We ran DFT-r2SCAN on tetragonal HfSnO4 (I-4m2) and found that its C11 is 339 GPa, its C12 is 99.1 GPa, its C13 is 139 GPa, its C33 is 235 GPa, its C44 is 29.7 GPa and its C66 is 40.0 GPa.

When delafossite CuScO2 (R-3m) is calculated with DFT-r2SCAN, the Fröhlich polaron binding energy Ep (hole) is 148 meV and the large-polaron binding energy for electrons is 85 meV.